Simulation summary

[hybrid DFT (HSE06)] alpha-quartz SiO2 [P3221], interstitial Fe, net spin 4 μB at charge 0 and 3 μB at charge -1 (remark: such values missed their lab check): lattice relaxation energy in charge state 0, starting from the relaxed structure of charge state -1 = 1.49 eV, lattice relaxation energy in charge state -1, starting from the relaxed structure of charge state 0 = 1.14 eV
[hybrid DFT (HSE06)] IGZO [P2/m, monoclinic], point defect Fe_Ga, with its cations ordered, net spin 4 μB at charge +1 and 5 μB at charge 0 (remark: such values missed their lab check): lattice relaxation energy in charge state +1, starting from the relaxed structure of charge state 0 = 0.90 eV, HR factor, q = +1, starting at the q = 0 geometry = 18, ħΩ (charge +1, +1/0 configuration coordinate) = 44 meV, lattice relaxation energy in charge state 0, starting from the relaxed structure of charge state +1 = 1.16 eV, HR factor, q = 0, starting at the q = +1 geometry = 24, ħΩ (charge 0, +1/0 configuration coordinate) = 44 meV
[DD-r2SCAN] zinc-blende InP [F-43m], Ir on In's site, net spin 0 μB at charge +2 and 1 μB at charge +1 (remark: such values missed their lab check): lattice relaxation energy in charge state +2, starting from the relaxed structure of charge state +1 = 0.17 eV, HR factor, q = +2, starting at the q = +1 geometry = 10, ħΩ (charge +2, +2/+1 configuration coordinate) = 15 meV, lattice relaxation energy in charge state +1, starting from the relaxed structure of charge state +2 = 0.18 eV, HR factor, q = +1, starting at the q = +2 geometry = 10, ħΩ (charge +1, +2/+1 configuration coordinate) = 15 meV
[DFT (r2SCAN)] monoclinic hafnium dioxide, point defect Au_i, net spin 0 μB at charge +3 and 1 μB at charge +2 (remark: one charge is never the lowest (negative U); such values missed their lab check): lattice relaxation energy in charge state +3, starting from the relaxed structure of charge state +2 = 1.15 eV, HR factor, q = +3, starting at the q = +2 geometry = 23, ħΩ (charge +3, +3/+2 configuration coordinate) = 43 meV, lattice relaxation energy in charge state +2, starting from the relaxed structure of charge state +3 = 1.29 eV, HR factor, q = +2, starting at the q = +3 geometry = 29, ħΩ (charge +2, +3/+2 configuration coordinate) = 40 meV
[DFT (r2SCAN)] diamond cubic Si [Fd-3m], Ge on Si's site next to interstitial H, net spin 0 μB at charge +1 and 1 μB at charge 0 (remark: one charge is never the lowest (negative U); such values missed their lab check): lattice relaxation energy in charge state +1, starting from the relaxed structure of charge state 0 = 0.03 eV, HR factor, q = +1, starting at the q = 0 geometry = 0.93, ħΩ (charge +1, +1/0 configuration coordinate) = 32 meV, lattice relaxation energy in charge state 0, starting from the relaxed structure of charge state +1 = 0.03 eV, HR factor, q = 0, starting at the q = +1 geometry = 0.88, ħΩ (charge 0, +1/0 configuration coordinate) = 31 meV
[DFT (r2SCAN)] β-Ga2O3 [C2/m], Te on O's site, on the O site with 3 Ga neighbours at a mean 1.91 Å, net spin 0 μB at charge +2 and 1 μB at charge +1 (remark: a lower electronic state was found; one charge is never the lowest (negative U); from an extrapolated curve; such values missed their lab check): lattice relaxation energy in charge state +1, starting from the relaxed structure of charge state +2 = 1.75 eV, HR factor, q = +1, starting at the q = +2 geometry = 51
[hybrid DFT (HSE06)] beta-silicon nitride [P63/m, hexagonal], point defect Os_Si, net spin 2 μB at charge -4 and 1 μB at charge -5, in a metastable form at charge -4 (remark: one charge is never the lowest (negative U); an unsure charge correction; such values missed their lab check): lattice relaxation energy in charge state -4, starting from the relaxed structure of charge state -5 = 0.69 eV, HR factor, q = -4, starting at the q = -5 geometry = 13, ħΩ (charge -4, -4/-5 configuration coordinate) = 42 meV, lattice relaxation energy in charge state -5, starting from the relaxed structure of charge state -4 = 0.74 eV, HR factor, q = -5, starting at the q = -4 geometry = 14, ħΩ (charge -5, -4/-5 configuration coordinate) = 44 meV
[r2SCAN+rVV10 with HSE06 band edges] zinc-blende GaSb [F-43m], P on Ga's site (remark: an unsure finite-size correction; unreliable, as a larger cell changes the relaxation energy greatly): reorganization energy for hole capture by the q = 0 defect = 0.13 eV, average phonon energy for hole capture in charge state 0 = 19 meV
[DD-r2SCAN] monoclinic zirconium oxide [P21/c, monoclinic], point defect Ru_Zr, net spin 1 μB at charge -3 and 0 μB at charge -4, in a metastable form at charge -3 (remark: one charge is never the lowest (negative U); a lower electronic state was found; such values missed their lab check): lattice relaxation energy in charge state -3, starting from the relaxed structure of charge state -4 = 1.72 eV, lattice relaxation energy in charge state -4, starting from the relaxed structure of charge state -3 = 1.67 eV
[HISS] 4H-silicon carbide [P63mc, hexagonal], point defect Cr_Si, on the quasi-cubic site of Si, net spin 2 μB at charge 0 and 3 μB at charge -1 (remark: such values missed their lab check): lattice relaxation energy in charge state 0, starting from the relaxed structure of charge state -1 = 0.44 eV, HR factor, q = 0, starting at the q = -1 geometry = 5.8, ħΩ (charge 0, 0/-1 configuration coordinate) = 70 meV, lattice relaxation energy in charge state -1, starting from the relaxed structure of charge state 0 = 0.47 eV, HR factor, q = -1, starting at the q = 0 geometry = 6.1, ħΩ (charge -1, 0/-1 configuration coordinate) = 70 meV
[HISS] zinc-blende Si0.5Ge0.5, point defect Re_Si, an ordered alloy, net spin 2 μB at charge +1 and 1 μB at charge 0 (remark: such values missed their lab check): lattice relaxation energy in charge state +1, starting from the relaxed structure of charge state 0 = 0.06 eV, HR factor, q = +1, starting at the q = 0 geometry = 2.2, ħΩ (charge +1, +1/0 configuration coordinate) = 26 meV, lattice relaxation energy in charge state 0, starting from the relaxed structure of charge state +1 = 0.06 eV, HR factor, q = 0, starting at the q = +1 geometry = 2.3, ħΩ (charge 0, +1/0 configuration coordinate) = 27 meV
[DD-r2SCAN] corundum (aluminium oxide), point defect C_i, net spin 0 μB at charge +4 and 1 μB at charge +3, in a metastable form at charge +4 (remark: the same atoms are lower as another defect; an unsure charge correction; such values missed their lab check): lattice relaxation energy in charge state +4, starting from the relaxed structure of charge state +3 = 2.28 eV, HR factor, q = +4, starting at the q = +3 geometry = 30, ħΩ (charge +4, +4/+3 configuration coordinate) = 72 meV, lattice relaxation energy in charge state +3, starting from the relaxed structure of charge state +4 = 2.48 eV, HR factor, q = +3, starting at the q = +4 geometry = 30, ħΩ (charge +3, +4/+3 configuration coordinate) = 80 meV
[DD-r2SCAN] diamond-cubic Ge [Fd-3m], Pt on Ge's site, net spin 1 μB at charge -1 and 0 μB at charge -2 (remark: the spin is unsure; such values missed their lab check): lattice relaxation energy in charge state -1, starting from the relaxed structure of charge state -2 = 0.07 eV, HR factor, q = -1, starting at the q = -2 geometry = 7.0, ħΩ (charge -1, -1/-2 configuration coordinate) = 10 meV, lattice relaxation energy in charge state -2, starting from the relaxed structure of charge state -1 = 0.10 eV, HR factor, q = -2, starting at the q = -1 geometry = 12, ħΩ (charge -2, -1/-2 configuration coordinate) = 9 meV
[hybrid DFT (HSE06)] HfZrO4 [Pc], Mg on Hf's site, net spin 1 μB at charge -1 and 0 μB at charge -2 (remark: one charge is never the lowest (negative U); from an extrapolated curve; such values missed their lab check): lattice relaxation energy in charge state -1, starting from the relaxed structure of charge state -2 = 1.21 eV, HR factor, q = -1, starting at the q = -2 geometry = 32
[r2SCAN+rVV10 with HSE06 band edges] α-arsenic(III) telluride, point defect C_i (remark: a charge may not be stable; a lower state may be missing; unreliable, as a larger cell changes the relaxation energy greatly; this method missed its lab check on levels): relaxation energy for electron capture in charge state +2 = 0.18 eV
[hybrid DFT (HSE06)] α-gallium(III) nitride, point defect Rh_i, net spin 2 μB at charge +1 and 1 μB at charge 0 (remark: such values missed their lab check): lattice relaxation energy in charge state +1, starting from the relaxed structure of charge state 0 = 0.85 eV, lattice relaxation energy in charge state 0, starting from the relaxed structure of charge state +1 = 1.78 eV
[DD-r2SCAN] bixbyite indium sesquioxide, point defect Vac_O, net spin 0 μB at charge +2 and 1 μB at charge +1 (remark: from an extrapolated curve; such values missed their lab check): lattice relaxation energy in charge state +1, starting from the relaxed structure of charge state +2 = 0.63 eV, HR factor, q = +1, starting at the q = +2 geometry = 24
[DFT (r2SCAN)] CuAu-I ordered InGaAs₂ [P4̄m2, #115], technetium-for-gallium substitution, net spin 1 μB at charge +1 and 0 μB at charge 0 (remark: such values missed their lab check): lattice relaxation energy in charge state +1, starting from the relaxed structure of charge state 0 = 0.06 eV, HR factor, q = +1, starting at the q = 0 geometry = 3.0, ħΩ (charge +1, +1/0 configuration coordinate) = 18 meV, lattice relaxation energy in charge state 0, starting from the relaxed structure of charge state +1 = 0.06 eV, HR factor, q = 0, starting at the q = +1 geometry = 3.0, ħΩ (charge 0, +1/0 configuration coordinate) = 18 meV
[hybrid DFT (HSE06)] C [Fd-3m], Al on C's site, net spin 2 μB at charge +1 and 1 μB at charge 0 (remark: from an extrapolated curve; such values missed their lab check): lattice relaxation energy in charge state 0, starting from the relaxed structure of charge state +1 = 0.22 eV, HR factor, q = 0, starting at the q = +1 geometry = 2.0
[HISS] wurtzite ZnO [P63mc], Ag on Zn's site, net spin 1 μB at charge 0 and 0 μB at charge -1 (remark: such values missed their lab check): lattice relaxation energy in charge state 0, starting from the relaxed structure of charge state -1 = 0.85 eV, HR factor, q = 0, starting at the q = -1 geometry = 17, ħΩ (charge 0, 0/-1 configuration coordinate) = 45 meV, lattice relaxation energy in charge state -1, starting from the relaxed structure of charge state 0 = 0.94 eV, HR factor, q = -1, starting at the q = 0 geometry = 21, ħΩ (charge -1, 0/-1 configuration coordinate) = 40 meV